* Pt$_{12}$AlSn$_{11}$Te$_{12}$ in P1: r²SCAN+rVV10 magnetization M 0.00 Bohr magnetons per atom
* Mn$_{9}$Ga$_{8}$S$_{20}$ in P3m1: DFT-r2SCAN (remark: the magnetic order is undecided) magnetization M 0.14 Bohr magnetons per atom
* α-cesium chloride in Pm-3m: r²SCAN+rVV10 magnetization M 0.00 Bohr magnetons per atom
* TaS$_{5}$ in P2$_{1}$/m: r²SCAN+D4 magnetization M 0.00 Bohr magnetons per atom